We ran DFT-PBEsol on ordered AlP0.125As0.625Sb0.25 (R3m, no. 160) and found that its volume is 24.1 Å3/atom.

We ran DFT-PBEsol on Hf2IrSi2 (C2/m, no. 12) and found that its heat of formation is -0.98 eV atom⁻¹.

We ran MACE-MPA-0 (machine-learned potential) on Sr4ZnO5 (I4, no. 79) (remark: without LO-TO splitting) and found that its ω_max(Γ) is 385 cm-1.

We ran r2SCAN+D4 on C2H6N10O2 (P-1, no. 2) (under biaxial strain of -1% in the (001) plane) (remark: doubtful) and found that its effective mass of electrons is 4.48 m_0.

When ordered Cd0.5Hg0.5S0.5Se0.5 (Ima2, no. 46) (under biaxial strain of +1% in the (001) plane) is calculated with B3LYP, the calculated bandgap is 1.11 eV.

We ran DFT-HSE06 on lithia (Li2O) (Pnma, no. 62) (at p = 16 GPa) and found that its unit-cell parameter a is 4.831 angstrom, its lattice parameter b is 2.935 angstrom, its c lattice constant is 5.547 angstrom, its mass density is 2.523 g cm⁻³, its mean nearest-neighbor separation is 1.862 angstrom and its shortest O nearest-neighbour distance is 1.843 angstrom. In experiments on Li2O (Fm-3m) at ambient pressure, the density is 2.013 g/cm³ (given as specific gravity).

When Sc3CoRh2Pt6 (C2/m, no. 12) (under biaxial strain of -1.2% in the (001) plane) is calculated with DFT-HSE06, the calculated bandgap is 0.00 eV.

When In2Hf2O7 (C2/m, no. 12) (keeping the Ga2Hf2O7 lattice) is calculated with DFT-HSE06, the mean nearest-neighbor separation is 1.988 angstrom and the ⟨d⟩ from the In site to its 4 NNs is 2.039 angstrom.

We ran HSE12s on Mg2Y3Al (P-3m1, no. 164) and found that its calculated bandgap is 0.00 eV.

When MgBi2O6 (C2/m, no. 12) is calculated with DFT-r2SCAN, the heat of formation is -1.23 eV atom⁻¹.

We ran DFT-PBEsol on Mg8SeTe7 (Fmm2) and found that its volume is 32.3 Å3/atom.

We ran rMS-RPBEl on YIr2P2 (P4/nmm, no. 129) and found that its heat of formation is -0.98 eV atom⁻¹.

We ran HSE06+D3(BJ) on Sr2Al2Te5 (P-3m1, no. 164) (remark: doubtful: it includes the strain energy of another functional's geometry) and found that its heat of formation is -1.03 eV atom⁻¹.

When Ti2Fe3Al (P4/mmm) (+3% uniaxial strain along [001], other dimensions held) is calculated with WC, the D(E) averaged from about 0.2 eV below to about 0.2 eV above EF is 0.990 states/eV per atom, the strain energy is 11.41 meV atom⁻¹ and the σ_uniaxial (tensile > 0) is 9.912 GPa.

We ran DFT-HSE06 on Pu2Rh2In (P4/mbm, no. 127) (applied [110]–[001] shear of +4.5%) and found that its magnetic moment is 2.00 Bohr magnetons per atom.

We ran AM05 on HgZn5S5Se (P3m1, no. 156) (under uniaxial strain of -1.6% in the [0001] direction) and found that its median optical transition energy E_med is 5.604 eV.

When Cd2ZnS2Se (Cmc21, no. 36) is calculated with DFT-r2SCAN, the volume is 24.4 Å3/atom.

We ran vdW-DF3-opt2 on MgIn2HfO6 (R-3) (on the lattice of MgLa2HfO6) and found that its calculated bandgap is 1.66 eV.

We ran PET-OMat-S (machine-learned potential) on TaFe6Zn (P4/mmm, no. 123) (remark: without LO-TO splitting) and found that its ω_max(Γ) is 281 cm-1.

We ran DFT-PBEsol on ZrIr3Ga2 (P4/mmm, no. 123) (at p = 5 GPa) and found that its compression modulus is 260 GPa.

We ran DFT-PBEsol on Ti2CoVSi2 (R3m, no. 160) and found that its heat of formation is -0.53 eV atom⁻¹.

We ran SevenNet-0 (machine-learned potential) on ordered KTa0.75Nb0.25O3 (Im-3m, no. 229) and found that its heat of formation is -2.64 eV atom⁻¹.

We ran DFT-r2SCAN on CsKSe (P4/nmm, no. 129) and found that its E_onset (α = 10 μm⁻¹) is 3.535 eV, its optical reflectivity at a wavelength of 589 nm is 12.21 %, its index of refraction at 589 nm is 2.074, its imaginary refractive index (589 nm) is 0.000, its index of refraction at 193 nm is 1.246 and its imaginary refractive index (193 nm) is 1.043.

When vysotskite (palladium(II) sulfide) (P42/m, no. 84) is calculated with DFT-HSE06, the calculated bandgap is 0.88 eV. Experimentally, it has a band gap of 1.6 eV.

We ran MACE-MPA-0 (machine-learned potential) on Cu3BiS4 (P-43m, no. 215) and found that its G_Hill is 11.99 GPa, its E_VRH is 33.68 GPa, its elastic constant C11 is 69.60 GPa, its elastic constant C12 is 53.09 GPa, its elastic constant C44 is 15.40 GPa and its ν (Hill average) is 0.404.

When zinc hexafluorozirconate (ZnZrF6) (P-31c, no. 163) (keeping the ZnTiF6 lattice) is calculated with DFT-PBEsol, the G_Hill is 26.54 GPa, the E_VRH is 67.45 GPa, the elastic constant C11 is 64.39 GPa, the elastic constant C12 is 28.92 GPa and the elastic constant C13 is 43.66 GPa.

When Sr2AgAuBi2 (P-4m2) (+2% uniaxial strain along [100], other dimensions held) is calculated with PET-OMat-S (machine-learned potential), the strain energy is 2.582 meV atom⁻¹ and the σ_uniaxial (tensile > 0) is 1.275 GPa.

We ran DFT-PBEsol on URu2Si2 (I4/mmm, no. 139) (remark: not the ground state) and found that its magnetic moment is 0.00 Bohr magnetons per atom.

We ran PET-OMat-S (machine-learned potential) on Sr2IrCu (R3m) and found that its compression modulus is 37 GPa.

We ran DFT-r2SCAN on LaTaO4 (Cmc21) (+2.25% shear strain between [001] and [100]) (remark: doubtful) and found that its directionally averaged hole effective mass (harmonic mean) is 2.581 m_0.

When Ti2TaAl3 (Cmmm, no. 65) (under uniaxial strain of -3.6% in the [100] direction) is calculated with DFT-r2SCAN, the volume is 16.0 Å3/atom.

We ran rVV10 on C3H9BrSn (P21/m, no. 11) and found that its volume is 12.0 Å3/atom.